| formula | symmetry | case | method | specific surface energy [J/m^2] |
|---|---|---|---|---|
| Ti2AlN MAX phase | - | (20-21) surface plane | r2SCAN+rVV10 | 2.2 |
| Al12Pb | I4/mmm | (112) surface | r²SCAN | 0.8 |
| calcium rhodium silicide (CaRh2Si2) | I4/mmm, No. 139 | (104) surface plane | r²SCAN | 1.5 |
| η2-CuAl | C2/m, No. 12 | (20-1) surface plane | r²SCAN | 1.5 |